Calculated properties

Calculations on V_{O} in hafnon (HfSiO4) (most favourable atomic arrangement for each defect charge) with HSE06 hybrid DFT (remark: not checked against measurements) yield a (2+/0) CTL above the VBM of 3.36 eV, a pressure coefficient of the energy separation from the VBM up to the (+2/0) level of -17 meV/GPa and a pressure derivative of the (+2/0) level depth below the conduction-band minimum of 42 meV/GPa. Calculations on Li_{i} in beta-MoSi2 (P6_222) with DD-RSH-CAM + a hydrogenic model with r²SCAN's band mass (remark: an unsure finite-size correction; a lower state may be missing; this method missed its lab check) yield a (1+/0) CTL above the VBM of 0.36 eV and a (1+/0) CTL below the CBM of 0.00 eV. Calculations on N on C's site next to P on Si's site in 4H-SiC (P63mc) (in its lowest form at each charge) with r2SCAN meta-GGA (remark: the pair may not be bound; not checked against measurements) yield a (2+/0) CTL above the VBM of 1.61 eV, a pressure coefficient of the energy separation from the VBM up to the (+2/0) level of 15 meV/GPa and a pressure derivative of the (+2/0) level depth below the conduction-band minimum of -13 meV/GPa. Calculations on substitutional Mn on the Mo site next to Se vacancy in freestanding 2H-MoSe2 monolayer with HSE06 hybrid DFT (remark: such values missed their lab check) yield a (1+/0) CTL above the VBM of 0.23 eV, a (1+/0) CTL below the CBM of 1.74 eV, a (+1/0) charge transition level relative to the vacuum level of -5.49 eV, a (0/1-) CTL above the VBM of 1.30 eV, a (0/1-) CTL below the CBM of 0.67 eV and a (0/-1) charge transition level relative to the vacuum level of -4.42 eV. Calculations on the S monovacancy in free-standing puckered GeS monolayer with HSE06 hybrid DFT (remark: such values missed their lab check) yield a (1+/0) CTL above the VBM of 0.33 eV, a (1+/0) CTL below the CBM of 2.13 eV, a (+1/0) charge transition level relative to the vacuum level of -5.26 eV, a (0/1-) CTL above the VBM of 2.08 eV, a (0/1-) CTL below the CBM of 0.38 eV and a (0/-1) charge transition level relative to the vacuum level of -3.51 eV. With HSE06 hybrid DFT, we obtain for B_{i} in alpha-Si3N4 (remark: a lower state may be missing; the host's gap may be too narrow; this method missed its lab check) a (3+/2+) CTL above the VBM of 1.61 eV, a (3+/2+) CTL below the CBM of 4.52 eV, a (1-/3-) CTL above the VBM of 4.05 eV and a (1-/3-) CTL below the CBM of 2.09 eV. Calculations on Hf_{C} in diamond (C) with G₀W₀@r²SCAN + r²SCAN relaxation energies (remark: spin-orbit coupling matters here, and is left out; less sure for a partly filled d or f shell; the host's gap may be too narrow; not converged with the cell's size; not checked against measurements) yield a (1+/0) CTL above the VBM of 0.79 eV. With HISS, we obtain for Co_{i} in alpha-Al2O3 (R-3c) (spin-polarized, total moment 1 μB at charge state 0 and 0 μB at charge state -1) (remark: one charge is never the lowest (negative U); this method missed its lab check) a (0/1-) CTL above the VBM of 8.19 eV and a (0/1-) CTL below the CBM of 1.26 eV. Calculations on Si_{O} in corundum-type Ga2O3 with r²SCAN with HSE06 band edges (remark: a charge may not be stable; the host's gap may be too narrow) yield a (2+/0) CTL above the VBM of 4.03 eV, a (2+/0) CTL below the CBM of 0.61 eV, a (0/2-) CTL above the VBM of 4.64 eV and a (0/2-) CTL below the CBM of 0.00 eV. Calculations on Sc_{i} in Si-I (most favourable atomic arrangement for each defect charge) with HSE06 hybrid DFT (remark: the spin is unsure) yield a (2+/1+) CTL above the VBM of 0.55 eV, a pressure coefficient of the energy separation from the VBM up to the (+2/+1) level of -15 meV/GPa and a pressure derivative of the (+2/+1) level depth below the conduction-band minimum of -3 meV/GPa. In experiments on Si (Fd-3m), the defect level below the conduction band is 0.5 eV (for Sc, double donor, interstitial). Calculations on Mo_{i} in Al7ScN8 (Cm) (atomically ordered alloy) with HSE06 hybrid DFT (remark: a lower state may be missing; less sure for a partly filled d or f shell; the host's gap may be too narrow; this method missed its lab check) yield a (3+/2+) CTL above the VBM of 1.92 eV, a (3+/2+) CTL below the CBM of 3.45 eV, a (2+/1+) CTL above the VBM of 2.74 eV, a (2+/1+) CTL below the CBM of 2.64 eV, a (1+/0) CTL above the VBM of 3.99 eV and a (1+/0) CTL below the CBM of 1.38 eV. With r²SCAN with HSE06 band edges, we obtain for C_{i} in α-TeO2 (P4_12_12) (remark: a lower state may be missing; the host's gap may be too narrow; the carriers probably lie mostly on the host's atoms) a (4+/2+) CTL above the VBM of 1.99 eV, a (4+/2+) CTL below the CBM of 2.17 eV, a (2+/0) CTL above the VBM of 2.65 eV and a (2+/0) CTL below the CBM of 1.52 eV. With r2SCAN meta-GGA, we obtain for Cu_{Hf} in baddeleyite-type HfO2 (total magnetic moment 2 μB for q = -1 and 1 μB for q = -2, metastable configuration at q = -1) (remark: this method missed its lab check) a (1-/2-) CTL above the VBM of 1.31 eV and a (1-/2-) CTL below the CBM of 3.28 eV. With DD-RSH-CAM, we obtain for K on W's site in 2H-WS2 (P63/mmc) (remark: not converged with the cell's size) a (0/1-) CTL above the VBM of 0.33 eV and a (0/1-) CTL below the CBM of 1.28 eV. Calculations on free-standing 2H-WSe2 monolayer with N at the Se site with HSE06 hybrid DFT (remark: such values missed their lab check) yield a (1+/0) CTL above the VBM of -0.20 eV, a (1+/0) CTL below the CBM of 2.28 eV, a (+1/0) charge transition level relative to the vacuum level of -5.67 eV, a (0/1-) CTL above the VBM of 0.83 eV, a (0/1-) CTL below the CBM of 1.25 eV and a (0/-1) charge transition level relative to the vacuum level of -4.65 eV. With r²SCAN with HSE06 band edges + a polaron self-interaction correction, we obtain for Y on Ge's site in α-quartz GeO2 (P3121) (remark: less sure for a partly filled d or f shell; the host's gap may be too narrow; the carriers probably lie mostly on the host's atoms; this method missed its lab check) a (0/1-) CTL above the VBM of 2.45 eV and a (0/1-) CTL below the CBM of 3.04 eV. Calculations on Ru_{i} in BN (F-43m) with G₀W₀@r²SCAN + r²SCAN relaxation energies (remark: a lower state may be missing; less sure for a partly filled d or f shell; an unsure finite-size correction; a charge may not be stable; the host's gap may be too narrow; not converged with the cell's size; not checked against measurements) yield a (2+/1+) CTL above the VBM of 3.99 eV. With DD-PBE0 on r²SCAN geometries, we obtain for sp²-bonded a-BN with one extra Zn atom (most stable site in each amorphous cell, cell-averaged) (remark: not checked against measurements; the glass is a bond-switching model) a (2+/0) CTL above the VBM of 1.53 eV. With HSE06 hybrid DFT, we obtain for Y_{Al} in Al7BN8 (Cm) (chemically ordered alloy, 4b site, 4 N neighbors, mean bond length 1.90 Å) (remark: the host's gap may be too narrow) a (3+/2+) CTL above the VBM of 0.54 eV and a (3+/2+) CTL below the CBM of 4.52 eV. With G₀W₀@r²SCAN + r²SCAN relaxation energies, we obtain for Pt_{i} in A-La2O3 (remark: a lower state may be missing; spin-orbit coupling matters here, and is left out; less sure for a partly filled d or f shell; r2SCAN misplaces the host's 4f levels; the host's gap may be too narrow; not converged with the cell's size; not checked against measurements) a (2+/0) CTL above the VBM of 2.35 eV. Calculations on Pt_{Ti} in rutile TiO2 with r²SCAN with HSE06 band edges (remark: spin-orbit coupling matters here, and is left out; less sure for a partly filled d or f shell; a charge may not be stable; the host's gap is unsure) yield a (2+/1+) CTL above the VBM of 0.63 eV, a (2+/1+) CTL below the CBM of 2.75 eV, a (1+/0) CTL above the VBM of 0.79 eV, a (1+/0) CTL below the CBM of 2.59 eV, a (0/1-) CTL above the VBM of 2.71 eV and a (0/1-) CTL below the CBM of 0.67 eV. Calculations on As_{i} in cubic Dy2O3 with DD-RSH-CAM (remark: a lower state may be missing; the host's gap may be too wide; this method missed its lab check; 4f levels left out) yield a (3+/1+) CTL above the VBM of 3.96 eV, a (3+/1+) CTL below the CBM of 2.77 eV, a (1+/1-) CTL above the VBM of 4.42 eV, a (1+/1-) CTL below the CBM of 2.32 eV, a (1-/3-) CTL above the VBM of 4.98 eV and a (1-/3-) CTL below the CBM of 1.76 eV. Calculations on F_{i} in WO3 (P2_1/c) with HSE06 hybrid DFT (remark: a lower state may be missing; the guest may have taken a host atom's site; a charge may not be stable; the host's gap is unsure; this method missed its lab check) yield a (3+/2+) CTL above the VBM of 1.63 eV and a (3+/2+) CTL below the CBM of 1.47 eV. With HSE06 hybrid DFT, we obtain for P_{i} in wurtzite GaN (remark: a lower state may be missing; the host's gap may be too narrow; this method missed its lab check) a (3+/1+) CTL above the VBM of 1.59 eV, a (3+/1+) CTL below the CBM of 1.62 eV, a (1+/0) CTL above the VBM of 1.79 eV, a (1+/0) CTL below the CBM of 1.42 eV, a (0/1-) CTL above the VBM of 2.82 eV and a (0/1-) CTL below the CBM of 0.39 eV. With dielectric-dependent range-separated hybrid r²SCAN, we obtain for In on Sn's site in free-standing monolayer SnSe (puckered) (remark: such values missed their lab check) a (1+/1-) CTL above the VBM of 0.91 eV, a (1+/1-) CTL below the CBM of 1.28 eV and a (+1/-1) charge transition level relative to the vacuum level of -4.17 eV. Calculations on Ge-for-Sn substitution in a freestanding 1T-phase SnS2 monolayer with r²SCAN+rVV10 (remark: depends on the cell's size; such values missed their lab check) yield a (0/1-) CTL above the VBM of 2.16 eV, a (0/1-) CTL below the CBM of -0.20 eV and a (0/-1) charge transition level relative to the vacuum level of -4.96 eV. Calculations on Ag_{Ga} in ZnGaInO4 (P2/m) (ordered cation distribution, stable (not metastable) configuration for each charge state) with HSE06 hybrid DFT (remark: not checked against measurements) yield a (0/1-) CTL above the VBM of 1.54 eV, a pressure coefficient of the energy separation from the VBM up to the (0/-1) level of 14 meV/GPa and a pressure derivative of the (0/-1) level depth below the conduction-band minimum of 9 meV/GPa. With HSE06 hybrid DFT, we obtain for a single Te atom adsorbed on a suspended 2H-MoS2 monolayer (remark: such values missed their lab check) a (0/1-) CTL above the VBM of 2.63 eV, a (0/1-) CTL below the CBM of -0.40 eV and a (0/-1) charge transition level relative to the vacuum level of -3.75 eV. Calculations on As_{i} in zinc-blende InSb with DD-RSH-CAM + a hydrogenic model with r²SCAN's band mass (remark: an unsure finite-size correction; a lower state may be missing; spin-orbit coupling matters here, and is left out; this method missed its lab check) yield a (1+/0) CTL above the VBM of 0.44 eV and a (1+/0) CTL below the CBM of 0.00 eV. Calculations on Al-for-Sn substitution in a freestanding 1T-phase SnSe2 monolayer with rev-vdW-DF2 (remark: a carrier spreads over the cell; one charge is never the lowest in HSE06 (negative U); such values missed their lab check) yield a (1+/0) CTL above the VBM of 0.29 eV, a (1+/0) CTL below the CBM of 0.43 eV, a (+1/0) charge transition level relative to the vacuum level of -5.89 eV, a (0/1-) CTL above the VBM of 0.32 eV, a (0/1-) CTL below the CBM of 0.39 eV and a (0/-1) charge transition level relative to the vacuum level of -5.85 eV. With G₀W₀@r²SCAN + r²SCAN relaxation energies, we obtain for interstitial Zn in CuAu-ordered GaAlAs2 (P-4m2) (an ordered alloy) (remark: a lower state may be missing; a charge may not be stable; not converged with the cell's size; not checked against measurements) a (1+/0) CTL above the VBM of 1.36 eV. With DD-r²SCAN, we obtain for Ga_{Hf} in ZrHfO4 (Pc) (spin-polarized, total moment 1 μB at charge state -2 and 0 μB at charge state -3) (remark: one charge is never the lowest (negative U); the same atoms are lower as another defect) a (2-/3-) CTL above the VBM of 5.68 eV and a (2-/3-) CTL below the CBM of 0.65 eV.